Simulation summary

When an aluminum-on-nitrogen antisite (Al_N) in aluminium nitride (charge +3, spin 1/2, about C1 symmetry, nucleus: N with 4 Al at 1.83 to 1.93 Å, 2.82 Å from the atom with the most spin) is calculated with r2SCAN on HSE06 geometries (remark: this charge is never the stable one; in a test radical the isotropic part was over 25% off the all-electron value), the isotropic hyperfine parameter A_iso of ¹⁴N is 19.6 MHz and the ¹⁴N anisotropic hyperfine constant b (A∥ = a + 2b) is 2.76 MHz. When a complex of a gallium vacancy and gallium-site germanium (V_Ga–Ge_Ga) in gallium mononitride (charge -1, spin 1/2, about Cs symmetry, nucleus: N with 3 Ga at 1.92 Å, with the most spin) is calculated with DD-PBE0 on HSE06 geometries, the isotropic hyperfine parameter A_iso of ¹⁴N is 34.4 MHz, the ¹⁴N anisotropic hyperfine constant b (A∥ = a + 2b) is 37.6 MHz, the ¹⁴N quadrupole coupling constant e²qQ/h is 3.88 MHz and the spin-up minus spin-down electron count in the atom's Voronoi cell is 0.814 electrons.